DFT results

At the r²SCAN level, MgAc₂O₄ [I4/mmm, no. 139] shows a mean electron effective mass of 0.49 electron masses.
At the mBJ level, ordered Si₀.₅Ge₀.₅C [P3m1, no. 156] (at 8 gigapascals) (remark: doubtful: the result may have an error that comes from the set-up or the analysis) shows a mean electron effective mass of 0.45 electron masses.
According to SCAN, GaBN2 [R3m] has a mean electron effective mass of 0.43 electron masses.
At the r²SCAN level, Ga4AlAsSb4 [Imm2] (remark: doubtful) shows a mean electron effective mass of 0.15 electron masses.
According to TASK, LiYBr₄ [P2/m, no. 10] (remark: doubtful) has a mean electron effective mass of 1.15 electron masses.
According to LDA, TeI4 [I41/amd] (-1.2% biaxial strain in the (001) plane) has a mean electron effective mass of 1.29 electron masses.
At the PBEsol level, brannerite-type ZnV₂O₆ (biaxially strained by -1.5% in the (010) plane) (remark: doubtful) shows a mean electron effective mass of 2.66 electron masses.
According to HISS, C₃H₁₂AlN [R3m, no. 160] (at 1 gigapascals) (remark: doubtful) has a mean electron effective mass of 1.57 electron masses.
At the PBEsol level, a sheet of Sn4Se3Te (remark: doubtful) shows a mean electron effective mass of 0.09 electron masses.
According to PBEsol, ordered Mg₀.₅Cd₀.₅S [P3m1, no. 156] (biaxially strained by +2% in the (101̄0) plane) has a mean electron effective mass of 0.19 electron masses.
At the PBEsol level, BaPd₂S₄ [P2₁/m, no. 11] shows a mean electron effective mass of 1.02 electron masses.
At the r2SCAN+D3(BJ) level, HfZr₂S₃Se₃ [Cm, no. 8] (remark: doubtful) shows a mean electron effective mass of 0.62 electron masses.
At the WC level, HgPbTe2 [P63mc] shows a mean electron effective mass of 0.11 electron masses.
According to PBEsol, CsSn₂Br₅ [I4/mcm, no. 140] (uniaxial [110] strain of +3%) (remark: doubtful) has a mean electron effective mass of 0.40 electron masses.
At the PBEsol level, cubic double perovskite Ba₂YNbO₆ (biaxially strained by +2.4% in the (001) plane) (remark: doubtful) shows a mean electron effective mass of 0.69 electron masses.
According to r2SCAN+D3(BJ), C₁₀H₄P₂S₂ [P2₁/c, no. 14] has a mean electron effective mass of 1.12 electron masses.